Calculated properties

According to our DFT code (PBE), the +1.5%-strained Pt/Ru(0001) surface at 100 Pa and 400 °C (remark: counted from water less hydrogen) has an energy of O(ads) of 1.84 eV.

According to RPBE, Rh3Au/Os(0001) (ε = −2%, T = 110 °C, p = 10000 Pa) (remark: counted from water less hydrogen) has an energy of O(ads) of 0.65 eV.

At the RPBE level, Pt/Co/Ru(0001) under +1.5% strain at 25 °C and 1 Pa (remark: counted from water less hydrogen) shows an energy of O(ads) of 2.30 eV.

According to our DFT code (PBE), the Os3Pd/Os(0001) surface at 100 Pa and 300 °C (remark: counted from water less hydrogen) has an energy of O(ads) of -0.43 eV.

At the VASP (RPBE) level, the Os(0001) surface under +2% strain at 160 °C and 100 Pa (remark: counted from water less hydrogen) shows an energy of O(ads) of -0.07 eV.

According to RPBE, Cu/Ir(111) at 250 °C and 100 Pa (remark: counted from water less hydrogen) has an energy of O(ads) of 0.74 eV.

At the VASP (RPBE) level, Pt/Ir/Ru(0001) at −1.5% strain, 300 °C, 10000 Pa (remark: counted from water less hydrogen) shows an energy of O(ads) of 2.11 eV.

At the VASP (RPBE) level, Rh3Pt/Ru(0001) at −2% strain, 200 °C, 10000 Pa (remark: counted from water less hydrogen) shows an energy of O(ads) of 0.97 eV.

At the VASP (RPBE) level, the Os3Re/Os(0001) surface at 100 Pa and 160 °C (remark: counted from water less hydrogen) shows an energy of O(ads) of -0.31 eV.

At the DFT code (PBE) level, Pt/Ir(111) at 190 °C and 10000 Pa (remark: counted from water less hydrogen) shows an energy of O(ads) of 1.79 eV.

At the DFT code (PBE) level, Cu(111) at 400 °C and 100 Pa (remark: counted from water less hydrogen) shows an energy of O(ads) of 0.96 eV.

At the DFT code (PBE) level, Pt/Pd/Au(111) under −2% strain at 300 °C and 100 Pa (remark: counted from water less hydrogen) shows an energy of O(ads) of 0.79 eV.